- reaction Ti(N(CH3)2)2(NH3)Cl2* → Ti(N(CH3)2)2(NH3)Cl* + Cl* on N/Ti-terminated TiN(100): optB88-vdW//rev-vdW-DF2 (remark: this method puts whole depositions too far uphill) surface reaction energy ΔE, each adsorbate in its own cell 0.97 eV
- reaction Pt(CH3)2(cod)* → Pt(CH3)(cod)* + CH3* on Pt(111), cod: 1,5-cyclooctadiene: RPBE//rev-vdW-DF2 (remark: this method puts whole depositions too far uphill) surface reaction energy ΔE, each adsorbate in its own cell -0.80 eV
- the reaction CH3* → CH2* + H* on Al-terminated NiAl(100): RPBE//rev-vdW-DF2 (remark: not checked against measurements) surface reaction energy ΔE, each adsorbate in its own cell -0.08 eV
- the reaction Ti(N(CH3)2)2* → Ti(CH3NCH2)(N(CH3)2)* + H* on Si/Ti-terminated Ti5Si3(0001): optB88-vdW//rev-vdW-DF2 (remark: this method puts whole depositions too far uphill; the program warned about an electronic state) surface reaction energy ΔE, each adsorbate in its own cell -1.67 eV